First-principles data

zinc blende GaN with Gd on 33.3% of the cation sites, stress-free, one quasi-random Ga32Gd16N48 cell; r2SCAN+rVV10 (remark: not checked against measurements); energy difference from the wurtzite phase, E − E_wurtzite: 63.8 meV per formula unit
initially bare cubic TaN(100), after replacing 2.6 N per nm² by O, removal of one surface atom as TaO2(g), 0.77 nm² cell; RPBE//r2SCAN+rVV10 (remark: not checked against measurements; a rebuilt layer, which a real surface needn't reach; an upper bound; r2SCAN+rVV10's magnetism here may be an artefact; the starting surface has a lower form); ΔE_removal at the most favorable site found, with any ligands drawn from the surface: 5.23 eV
C (space group Fd-3m), Mo on C's site, net spin 2 μB at charge 0 and 1 μB at charge -1; DFT-r2SCAN; configuration coordinate displacement ΔQ for the 0/-1 transition: 0.18 amu^½ Å; max. atomic displacement, 0/-1: 0.01 Å
gaseous Sb2, name: diantimony; binary-encounter-Bethe (BEB) theory on Hartree-Fock orbitals with an ωB97M-V threshold (remark: not checked against measurements); total ionisation cross section σ_ion for 70 eV electrons: 10.5 Å²; total ionisation cross section σ_ion for 100 eV electrons: 9.17 Å²; total ionisation cross section σ_ion for 200 eV electrons: 6.29 Å²; total ionisation cross section σ_ion for 500 eV electrons: 3.30 Å²; total ionisation cross section σ_ion for 1000 eV electrons: 1.91 Å²
amorphous InGaZnO4 cooled from the melt at 270 K/ps, O atom (bonded to 2 In and 2 Ga at 1.83 to 2.26 Å), quenched sample no. 1, free of defects; LAK on r2SCAN geometries (remark: such values missed their lab check; a learned potential made the glass; the sign means little, as η is near 1); C_Q(¹⁷O): 2.35 MHz
interstitial H in an W(110)-electroded amorphous Al2O3 stack with an areal O excess of 6.2 nm⁻², interface 1, 1.2 Å from the electrode's surface plane, 8.8×10¹³ /cm²; DFT-PBEsol (remark: one site in one model; only its sign was checked against measurements); electron barrier shift (positive for an increase in effective work function): 0.00 eV
clean Cu(111) surface, reaction [C6H5S]* + Ru(EtCp)2 → EtCp* + [C6H5S]Ru(EtCp) (Ru(EtCp)2 = bis(ethylcyclopentadienyl)ruthenium) at a full inhibitor layer of benzenethiol (bound by PhSH → C6H5S* + ½ H2; 5.4 per nm²), surface cell area 1.48 nm², p = 10 Pa; transition-state theory on r2SCAN+rVV10 (remark: not checked against measurements; a surface atom is drawn up, over an unknown barrier; an inhibitor lifts off the surface, over an unknown barrier; an unconfirmed saddle; with estimated vibrations); log10 of the pre-exponential factor for the reaction from the adsorbed state in s⁻¹ at 250 °C: 13.9; base-10 logarithm of the unimolecular rate constant from the adsorbed state in s⁻¹ at 250 °C: -17.6
parallel-stacked bilayer WSe2 in AbA BcB registry, notation starts at the bottom, capitals mark anions, subject to a perpendicular field D/ε0, positive when directed upward, structure kept fixed, step is the potential change from the lower vacuum to the upper, net of the bare applied-field drop; r2SCAN+rVV10 (remark: not checked against measurements); potential step at an applied field of -2 V/nm: -2262.3 mV; potential step at an applied field of -1 V/nm: -1155.0 mV; potential step at an applied field of -0.4 V/nm: -490.8 mV; potential step at an applied field of 0 V/nm: -47.8 mV; potential step at an applied field of 0.4 V/nm: 394.9 mV; potential step at an applied field of 1 V/nm: 1059.3 mV
fragmentation of an isolated GaCl(OH2) molecule into GaCl⁻ and H2O upon electron attachment; ωB97M-V//ωB97X-D3(BJ) (remark: not checked against measurements); thermodynamic threshold energy at 0 K: 0.14 eV
dissociative electron attachment to gas-phase VCl3I yielding I⁻ and VCl3; B2GP-PLYP-D3(BJ)//ωB97X-D3(BJ) (remark: not checked against measurements); thermodynamic threshold energy at 0 K: -0.75 eV
Y2C3 (space group I-43d), r2SCAN structure; DFT-PBEsol; specific Sharvin conductance, (001) plane: 0.147 ×10¹⁵ S/m²; specific Sharvin conductance, (110) plane: 0.150 ×10¹⁵ S/m²; specific Sharvin conductance, (111) plane: 0.152 ×10¹⁵ S/m²
alpha-quartz SiO2 (space group P3221), Sc on Si's site, charge 0, spin 1/2, about C1 symmetry, nucleus: Si with 4 O at 1.59 to 1.67 Å, 1.67 Å from the atom with the most spin; DFT-HSE06 (remark: HSE06, which gave the structure, may spread the hole too far); net spin within the atom's Voronoi cell: -0.010 electrons; s-orbital spin population in the atom's PAW sphere: -0.004 electrons; integrated p spin density inside the atomic PAW sphere: -0.010 electrons; d-orbital spin population in the atom's PAW sphere: -0.001 electrons
ZrSiO4 (space group I4_1/amd), interstitial hydrogen atom paired with a zirconium-site vacancy, most stable geometry for each charge state; DFT-HSE06 (remark: not checked against measurements); variation in defect formation energy with Fermi level at the top of the valence band, charge state -3, isotropic volume change of -1.5%: 188 meV; variation in defect formation energy with Fermi level at the top of the valence band, charge state -3, isotropic volume change of +1.5%: -230 meV; change in defect formation energy at -2% biaxial strain in the (001) plane for charge state -3, with the Fermi level at the VBM: 84 meV; change in defect formation energy at +2% biaxial strain in the (001) plane for charge state -3, with the Fermi level at the VBM: -326 meV; formation enthalpy change of the defect in charge state -3 with uniaxial loading along [100] to -1% strain, preferred orientation, Fermi energy at the valence-band edge: 27 meV; formation enthalpy change of the defect in charge state -3 with uniaxial loading along [100] to +1% strain, preferred orientation, Fermi energy at the valence-band edge: -74 meV
AlN, substitutional zirconium impurity at the aluminum site, total magnetic moment 1 μB for q = 0 and 2 μB for q = -1; DD-r2SCAN (remark: such values missed their lab check); vertical emission energy for recombination of a conduction band electron with the defect in charge state 0: 0.12 eV; vertical optical ionization energy, electron to the conduction band, initial charge state -1: 1.66 eV; vertical optical emission energy, defect to valence band, charge -1 before capture: 4.98 eV; vertical excitation energy from the VBM to the defect level, initial charge state 0: 6.53 eV
amorphous GaZnO_x (Ga/Zn = 1/1), Ga atom (neighbours O at 1.81, 1.82, 1.85 and 1.91 Å; nearest metal Zn at 2.97 Å; 4.33 Å from the defect) at an O vacancy (charge +1; the missing O was bonded to 3 Ga; nearest metals Ga at 1.6 Å, Ga at 1.9 Å, Ga at 2.7 Å, Zn at 3.2 Å and Zn at 3.2 Å); DFT-r2SCAN (remark: not checked against measurements; a learned potential made the glass; this method's Ga and In couplings were 30 to 70% too small in two measured radicals; the isotropic part lacks core polarization; this form is never the stable one in HSE06); a_iso for ⁶⁹Ga: 25.7 MHz; ⁶⁹Ga principal hyperfine coupling (smallest in magnitude): 23.0 MHz; gallium-69 principal hyperfine parameter A of intermediate magnitude: 24.0 MHz; ⁶⁹Ga HFC tensor principal value of greatest magnitude: 30.1 MHz
PClBr2⁻(g) → PBr2⁻(g) + Cl(g); ωB97M-V//ωB97X-D3(BJ) (remark: not checked against measurements); fragmentation energy at 0 K: 2.99 eV